compound, symmetry, theory, remark, "energy of mixing ΔE_mix (reference states: MgSiO3 and MgSnO3, both in space group Cmcm) [meV per atom]"
Mg2SnSiO6, C2/m, TPSSh, doubtful: it includes the strain energy of another functional's geometry, 51.33